* orthorhombic Y6RuPd5 (Cmmm): r2SCAN absorption cross section per unit volume of a small sphere in water from 400 to 700 nm 28 μm²/μm³, absorption cross section per unit volume of a small sphere in water from 700 to 1350 nm 7.3 μm²/μm³